{"formula": "Ni impurity at the bcc-Mo Σ19(116)[1-10] STGB", "case": "one solute atom per 0.61 nm²", "xc": "RPBE", "remark": "only its sign in r2SCAN was checked against measurements", "Rice-Wang change in the work of separation per solute atom (negative if embrittling) (solute at its most stable site on either fracture surface) [eV]": -0.11}
{"formula": "Zr segregated at the Σ5 (210)[001] symmetric tilt grain boundary in fcc Cu", "case": "one solute atom per 0.86 nm²", "xc": "RPBE", "remark": "only its sign in r2SCAN was checked against measurements", "Rice-Wang change in the work of separation per solute atom (negative if embrittling) (solute at its most stable site on either fracture surface) [eV]": 0.78}
{"formula": "Ti impurity in the Σ7 (0001) twist GB of hcp Ru", "case": "one solute atom per 1.33 nm²", "xc": "RPBE", "remark": "only its sign in r2SCAN was checked against measurements", "Rice-Wang change in the work of separation per solute atom (negative if embrittling) (solute at its most stable site on either fracture surface) [eV]": -0.09}